Calculated properties

| Crystal | Space group | System | Functional | Remark | Result |
|---|---|---|---|---|---|
| anatase (TiO2) | - | Ag_Ti defect | r²SCAN with HSE06 band edges | a further charge may be stable | most positive stable charge 1 e |
| HfZrO4 | P-1 | In on Hf's site, an ordered alloy | HSE06 | a charge may not be stable; a further charge may be stable; not checked against measurements | most positive stable charge 1 e |
| cristobalite-like GeSe2 | I-42d | interstitial Au | HSE06 | a lower state may be missing; a further charge may be stable; this method missed its lab check | most positive stable charge 1 e; lowest thermodynamically stable charge state 0.00 e |
| hexagonal GeO2 | - | Pd_i defect | r²SCAN with HSE06 band edges | a lower state may be missing | most positive stable charge 3 e |
| ordered Mg0.75Cd0.25Te | P-43m | W_Mg defect, atomically ordered alloy | DD-RSH-CAM | - | most positive stable charge 2 e; lowest thermodynamically stable charge state -1 e |
| ordered In0.25Al0.75As | P-43m | vanadium substitutional on aluminum, atomically ordered alloy | r²SCAN with HSE06 band edges | this method missed its lab check | most positive stable charge 1 e; lowest thermodynamically stable charge state -1 e |
| Bi3SbTe6 | R-3m | interstitial Mg, an ordered alloy | DD-RSH-CAM | a further charge may be stable; a lower state may be missing; this method missed its lab check | most positive stable charge 2 e; lowest thermodynamically stable charge state 0.00 e |
| stibnite Sb2S3 | - | Ge_S defect, Wyckoff 4c, CN = 3 (Sb), d_avg = 2.75 Å | r²SCAN+rVV10 with HSE06 band edges | a further charge may be stable | most positive stable charge 4 e; lowest thermodynamically stable charge state -2 e |